Computed values

F adatom on Ir(100) was studied in r2SCAN+rVV10//rev-vdW-DF2 (remark: the same calculation in rev-vdW-DF2 missed its lab check), where its adsorption energy E_ads (negative = bound) equals -3.84 eV and its formation energy w.r.t. HF(g) + H2(g) equals -0.17 eV.
Within r2SCAN+rVV10, trisilylamine adsorbed on hydroxylated β-Ga2O3(010), with 5.8 terminal OH and 5.8 bridging OH per nm² (associative (non-dissociative) adsorption at 0.73 nm⁻²) (remark: not checked against measurements) is found to have an adsorption energy (negative if bound) of -0.78 eV.
Within optB88-vdW//rev-vdW-DF2, N2H4 on PF3/Rh(111) at a precoverage of 3.0 PF3/nm² (supercell area of 1.01 nm²) (remark: the same calculation in rev-vdW-DF2 missed its lab check on clean surfaces) is found to have an adsorption energy E_ads (negative = bound) of -1.82 eV and a shift in adsorption energy vs. the clean surface (positive if weaker) of -0.30 eV.
Mo(acac)3 adsorbed on O-precovered Mo(110) (9.1 O/nm²) (1.75 nm² cell, acac: acetylacetonate) was studied in RPBE//rev-vdW-DF2 (remark: the same calculation in rev-vdW-DF2 missed its lab check on clean surfaces), where its adsorption energy E_ads (negative = bound) equals 0.40 eV and its shift in adsorption energy vs. the clean surface (positive if weaker) equals 2.39 eV.
Within optB88-vdW//rev-vdW-DF2, HI on Cl/Ru(0001) at an Cl precoverage of 5.9 atoms/nm² (supercell area of 1.02 nm²) (remark: the same calculation in rev-vdW-DF2 missed its lab check on clean surfaces) is found to have an adsorption energy E_ads (negative = bound) of -0.92 eV.
InMe3 adsorbed on fluorinated wurtzite ZnO(0001), with 5.6 bridging F per nm² (associative (non-dissociative) adsorption at 0.92 nm⁻²) was studied in r2SCAN+rVV10 (remark: not checked against measurements; the slab has an unscreened polarization field; at best metastable, as a reacted form is lower in r2SCAN+rVV10; a bond of the surface opens), where its adsorption energy (negative if bound) equals -1.60 eV.
Within RPBE//rev-vdW-DF2, TiI4 adsorbed on Al-terminated γ-TiAl(110) precovered with 3.7 CH3CH(CH2)CH3 per nm² (1.37 nm² cell) (remark: the same calculation in rev-vdW-DF2 missed its lab check on clean surfaces; the surface itself rearranges; an adsorbed state may be short-lived; may include a further rebuilding of the surface) is found to have an adsorption energy E_ads (negative = bound) of 1.10 eV.
SiH4 adsorbed on a silicon-terminated Mo3Si(110) slab precovered with 7.4 bromine atoms per nm² (supercell area of 1.35 nm²) was studied in r2SCAN+rVV10//rev-vdW-DF2 (remark: the same calculation in rev-vdW-DF2 missed its lab check on clean surfaces), where its adsorption energy E_ads (negative = bound) equals -0.19 eV.
Co(EtCp)2 adsorbed on Si-terminated CoSi2(111) precovered with 6.1 Co per nm² (supercell area of 1.49 nm²) was studied in rev-vdW-DF2 (remark: this method missed its lab check on clean surfaces), where its adsorption energy E_ads (negative = bound) equals -2.10 eV.
Within rev-vdW-DF2//r2SCAN+rVV10, Mo(CO)6 adsorbed on amorphous HfO2 (F: 6.7 nm⁻²) (associative (non-dissociative) adsorption at 0.84 nm⁻²) (remark: not checked against measurements; one small patch, and a learned potential made the glass; the surface is metastable, as it has a lower form) is found to have an adsorption energy (negative if bound) of -0.70 eV.
Within rev-vdW-DF2//r2SCAN+rVV10, hexafluoroacetylacetone (enol) adsorbed on GaN(0001), with OH on three in four of the top Ga atoms and H2O on the rest (associative (non-dissociative) adsorption at 0.95 nm⁻²) (remark: not checked against measurements; the slab has an unscreened polarization field; the surface is metastable, as it has a lower form; at best metastable, as a reacted form is lower in r2SCAN+rVV10) is found to have an adsorption energy (negative if bound) of -0.60 eV.
Pt(MeCp)Me3 adsorbed on bare Cu2O(111) (coverage 0.81 per nm², intact) was studied in rev-vdW-DF2//r2SCAN+rVV10 (remark: not checked against measurements; partly dissociated, with a bond stretched by over 18%), where its adsorption energy (negative if bound) equals -1.20 eV.
AsH3 adsorbed on low-cristobalite SiO2(101) with a surface F density of 4.9 nm⁻² (associative (non-dissociative) adsorption at 0.61 nm⁻²) was studied in ωB97M-V//r2SCAN+rVV10 (remark: not checked against measurements), where its adsorption energy (negative if bound) equals -0.25 eV.
NiCp2 adsorbed on Ni/Si-terminated NiSi(111) precovered with 2.6 N(CH3)2 per nm² (supercell area of 1.54 nm²) was studied in optB88-vdW//rev-vdW-DF2 (remark: the same calculation in rev-vdW-DF2 missed its lab check on clean surfaces), where its adsorption energy E_ads (negative = bound) equals -1.26 eV and its shift in adsorption energy vs. the clean surface (positive if weaker) equals 0.65 eV.
BCl3/a-Al2O3, clean amorphous surface (associative (non-dissociative) adsorption at 0.90 nm⁻²) was studied in r2SCAN+rVV10 (remark: not checked against measurements; one small patch, and a learned potential made the glass; at best metastable, as a reacted form is lower in r2SCAN+rVV10; a bond of the surface opens), where its adsorption energy (negative if bound) equals -2.11 eV.
SiH2Cl2* on CH3-precovered Si-terminated t-WSi2(112) (4.8 CH3 per nm²) (supercell area of 1.24 nm²) was studied in RPBE//rev-vdW-DF2 (remark: the same calculation in rev-vdW-DF2 missed its lab check on clean surfaces), where its adsorption energy E_ads (negative = bound) equals 0.19 eV and its shift in adsorption energy vs. the clean surface (positive if weaker) equals 0.02 eV.
Within rev-vdW-DF2, Si2Cl6* on Si-terminated NbSi2(10-12) precovered by N(CH3)2* at 3.3 nm⁻² (supercell area of 1.53 nm²) (remark: this method missed its lab check on clean surfaces; an adsorbed state may be short-lived) is found to have an adsorption energy E_ads (negative = bound) of -0.60 eV and a shift in adsorption energy vs. the clean surface (positive if weaker) of -0.08 eV.
Within rev-vdW-DF2, Al(C2H5)3 adsorbate on Al/Ni-terminated NiAl(110) with a preadsorbed iPr-amd density of 1.2 nm⁻² (1.64 nm² cell, iPr-amd: N,N'-diisopropylacetamidinate) (remark: this method missed its lab check on clean surfaces; the layer rearranges into a higher form than its reference, and a lower one may exist) is found to have an adsorption energy E_ads (negative = bound) of -0.71 eV.
adsorbed Mo(CO)6 on rutile SnO2(110) after fluorination to 4.7 terminal plus 4.7 bridging F per nm² (associative (non-dissociative) adsorption at 0.78 nm⁻²) was studied in RPBE-D3//r2SCAN+rVV10 (remark: not checked against measurements; the gap nearly closes, so it's sensitive to the cell and method; depends on the slab's thickness), where its adsorption energy (negative if bound) equals -0.70 eV.
Within rev-vdW-DF2, AlH2I adsorbed on Al/Cu-terminated η2-CuAl(001) (axes b < c < a) (remark: this method missed its lab check) is found to have an adsorption energy E_ads (negative = bound) of -2.21 eV and a formation energy, ΔE_form, using solid Al, HI gas and H2 gas as references of -2.27 eV.
Within rev-vdW-DF2, Co(iPr-dad)2 adsorbed on Co/Si-terminated CoSi(100) precovered with 1.9 N(CH3)2 per nm² (1.56 nm² cell, iPr-dad: 1,4-diisopropyl-1,4-diazabutadiene) (remark: this method missed its lab check on clean surfaces) is found to have an adsorption energy E_ads (negative = bound) of -1.35 eV and a shift in adsorption energy vs. the clean surface (positive if weaker) of 0.82 eV.
Within RPBE-D3//r2SCAN+rVV10, Si2H6 on Si(100)(2×1) with a single NH2 and a single H on each dimer, the NH2 groups aligned on one side of the row (associative (non-dissociative) adsorption at 0.85 nm⁻²) (remark: not checked against measurements; at best metastable, as a reacted form is lower in r2SCAN+rVV10) is found to have an adsorption energy (negative if bound) of -0.29 eV.
clean GaAs(110) with adsorbed CF4 (associative (non-dissociative) adsorption at 0.74 nm⁻²) was studied in rev-vdW-DF2//r2SCAN+rVV10 (remark: the same calculation in r2SCAN+rVV10 missed its lab check), where its adsorption energy (negative if bound) equals -0.15 eV.
AlH2Cl(ads) on RuAl(110) with Al/Ru termination was studied in rev-vdW-DF2 (remark: this method missed its lab check), where its adsorption energy E_ads (negative = bound) equals -3.84 eV and its formation energy, ΔE_form, using solid Al, HCl gas and H2 gas as references equals -4.02 eV.